compound & space group & system & method & result \\
\hline
ordered Ge0.25Si0.75 & Pmn2_1, no. 31 & biaxially strained by +0.75% in the (001) plane & MACE-MPA-0 (machine-learned potential) & softest optical mode frequency at q = 0 (negative if unstable) 103.4 1/cm \\
CdZn2O3 & P63mc & +2.4% uniaxial strain along [0001], other dimensions held & HSE06@PBE & calculated min. direct gap 1.580 eV \\
ordered Cd0.5Zn0.5GeO3 & R3, no. 146 & lattice parameters set to CdZnSn2O6 values & PBEsol & mean distance to the closest neighbouring atom 1.984 Å; ⟨d⟩ from the Ge site to its 6 NNs 1.995 Å \\
GePtRu3Si3 & Pm, no. 6 & - & MACE-MPA-0 (machine-learned potential) & isotropic shear modulus μ (Hill approximation) 94.68 GPa; Young's modulus (Voigt–Reuss–Hill average) 244.0 GPa; ν_VRH 0.288; longitudinal wave velocity of the polycrystalline aggregate 5.811 km/s; polycrystalline shear wave velocity 3.169 km/s; Θ_D (elastic) 432.3 K \\